Compound; Case; Theory; Shortest interfacial Hf-Cu bond, adsorbate Hf to substrate Cu [Å]
HfBr4 on clean Cu(111); molecularly adsorbed at 1.14 per nm²; rev-vdW-DF2; 2.45